According to r²SCAN+U, Ni2Rh2O5 in P1 has an atomic volume of 10.0 Å^3/atom.